Computed values

| Crystal | Case | Functional | Remark | Result |
|---|---|---|---|---|
| Si(100)(2×1)-Cl, one Cl atop each dimer atom | etch step (*Si)SiCl3 + HCl(g) → *SiH + SiCl4(g) (HCl breaking the last Si-Si back bond; once the site has reacted with 2 HCl), 1.18 nm² cell | rev-vdW-DF2//r2SCAN+rVV10 | not checked against measurements; includes the strain of a crowded layer | adsorption energy before reaction (negative if bound) -0.15 eV |
| amorphous SiO2 with a surface OH concentration of 4.1 × 10¹⁴ cm⁻² | etch step (*O)3SiF + H2O(g) → (*O)2SiF(OH) + *OH (H2O breaking the Si-O back bond), at a site where one Si atom starts bonded to F at 1.58, O at 1.60, O at 1.61, O at 1.64 Å, 1.45 nm² cell | HSE06-D3(BJ)//r2SCAN+rVV10 | not checked against measurements; one patch of a glass that a learned potential made; one site of one small amorphous model; the reference surface relaxed to a lower form; the surface is metastable, as it has a lower form | adsorption energy before reaction (negative if bound) -0.65 eV; reaction energy (from the separated reactants to the product) -1.46 eV; reaction energy (from the separated reactants to the product, at the best site found) -1.50 eV |